Formula; Space group; Theory; Magnetization M [μB per atom]
KIrMnAs₂; I4̄m2, #119; GGA-PBE; 0.39
PdFe₂Co; P3m1, #156; GGA-PBEsol; 1.82